At the r²SCAN+U level, orthorhombic CsCeMnO3 in Cmcm, orthorhombic shows a lead of the best altermagnetic order over the best other of -15.6 meV per magnetic atom.